Computed values

With r²SCAN+SOC, we obtain for Li3MgLa2Pd4 [C222] (remark: doubtful) an enthalpy of mixing ΔH_mix from the I4/mmm end members Mg2LaPd2 and Li2LaPd2 of -10.82 meV atom⁻¹.